DFT results

According to DFT (PBEsol), lanthanum yttrium bismuth antimonide (La₄Y₄Bi₃Sb) (I4mm, no. 107) has an enthalpy of formation of -0.78 eV atom⁻¹.

At the DFT (PBEsol) level, anti-K2NiF4-type Ca₄Bi₂O shows an enthalpy of formation of -1.58 eV atom⁻¹.

According to TM, LaRhNiGa₂ intermetallic (I4̄m2, no. 119) has an enthalpy of formation of -0.66 eV atom⁻¹.

At the MACE-MPA-0 (machine-learned potential) level, Li2InAlS2Se2 (P1) shows an enthalpy of formation of -1.05 eV atom⁻¹.

According to HSE06 hybrid DFT, Pd2InAl (P4/mmm) (remark: doubtful: it includes the strain energy of another functional's geometry) has an enthalpy of formation of -0.89 eV atom⁻¹.

According to HSE06 hybrid DFT, Pb2SSe (I41/amd) has an enthalpy of formation of -0.58 eV atom⁻¹.

At the MACE-MPA-0 (machine-learned potential) level, In₅AlAs₂Sb₄ (P3m1, no. 156) shows an enthalpy of formation of -0.15 eV atom⁻¹.

According to DFT-LDA, Zr2AgAl (Pmmm) has an enthalpy of formation of -0.29 eV atom⁻¹.

According to r2SCAN meta-GGA, Li₂TlAsBr₆ (R3̄, no. 148) has an enthalpy of formation of -1.18 eV atom⁻¹.

According to vdW-DF-C09, In5P3Sb2 (I-4m2) has an enthalpy of formation of -0.08 eV atom⁻¹.

At the vdW-DF3-opt2 level, tantalum carbide (Ta₆C₅) (C2/m, no. 12) shows an enthalpy of formation of -0.72 eV atom⁻¹.

At the r2SCAN meta-GGA level, RuPd3Al4 (Im-3m) shows an enthalpy of formation of -0.89 eV atom⁻¹.

According to r2SCAN meta-GGA, Mg₃Pt₂CuGa₃ intermetallic (P6̄2m, no. 189) has an enthalpy of formation of -0.54 eV atom⁻¹.

At the r2SCAN+rVV10+SOC level, gallium bismuth sulfide (GaBiS₃) (P2₁/m, no. 11) shows an enthalpy of formation of -0.53 eV atom⁻¹.

According to HSE06 hybrid DFT, ordered Cd₀.₂₅Hg₀.₂₅Zn₀.₅Te (R3m, no. 160) has an enthalpy of formation of -0.51 eV atom⁻¹.

At the r2SCAN+SOC level, TaMo₃Ru₄Au₄ intermetallic (Imm2, no. 44) (remark: doubtful: it includes the strain energy of another functional's geometry) shows an enthalpy of formation of 0.11 eV atom⁻¹.

At the MACE-MPA-0 (machine-learned potential) level, copper indium telluride (Cu₅InTe) (P4/mmm, no. 123) shows an enthalpy of formation of 0.06 eV atom⁻¹.

At the DFT-LDA level, B₃As₂Sb (P3m1, no. 156) shows an enthalpy of formation of 0.15 eV atom⁻¹.

According to r2SCAN+D3(BJ), ordered KAl₀.₅Ga₀.₅S₂ (C2, no. 5) (remark: doubtful: it includes the strain energy of another functional's geometry) has an enthalpy of formation of -1.40 eV atom⁻¹.

At the r2SCAN meta-GGA level, lanthanum zirconium silicide (LaZrSi₃) (P6₃/mmc, no. 194) shows an enthalpy of formation of -0.75 eV atom⁻¹.

According to DFT-LDA, SrPb3O4 (I4mm) (remark: doubtful: it relaxed to a cell whose proportions differ from the given one's by over 8%) has an enthalpy of formation of -1.73 eV atom⁻¹.

At the r2SCAN meta-GGA level, ordered Ca₀.₂Sr₀.₈ (R3̄m, no. 166) shows an enthalpy of formation of 0.02 eV atom⁻¹.

At the HSE06 hybrid DFT level, magnesium zinc germanide (MgZnGe) (F4̄3m, no. 216) shows an enthalpy of formation of -0.05 eV atom⁻¹.

At the RPA@r2SCAN level, TaGeAs (I4mm) shows an enthalpy of formation of -0.27 eV atom⁻¹.

According to r2SCAN+D3(BJ)-ATM, barium gallium tantalum oxide (Ba₂GaTaO₆) (Fm3̄m, no. 225) has an enthalpy of formation of -3.06 eV atom⁻¹.

According to HSE06 hybrid DFT, ordered GaP₀.₂₅As₀.₂₅Sb₀.₅ (Amm2, no. 38) has an enthalpy of formation of -0.31 eV atom⁻¹.

According to r2SCAN meta-GGA, francium zinc telluride (Fr₂ZnTe₂) (Ibam, no. 72) has an enthalpy of formation of -1.03 eV atom⁻¹.

At the DFT-LDA level, CdYAsSe (R3m, no. 160) shows an enthalpy of formation of -0.75 eV atom⁻¹.

According to revTPSS, VMoIr₆ intermetallic (Fm3̄m, no. 225) (remark: doubtful: it includes the strain energy of another functional's geometry) has an enthalpy of formation of -0.38 eV atom⁻¹.

According to OFR2, molybdenum iridium silicide (MoIr₂Si₂) (P3̄m1, no. 164) has an enthalpy of formation of -0.31 eV atom⁻¹.

According to DFT (PBEsol), TaOs₂In intermetallic (Fm3̄m, no. 225) has an enthalpy of formation of -0.03 eV atom⁻¹.

According to PBEsol+D3(BJ), CdHg3Zn2Se6 (P3m1) (remark: doubtful: it includes the strain energy of another functional's geometry) has an enthalpy of formation of -0.32 eV atom⁻¹.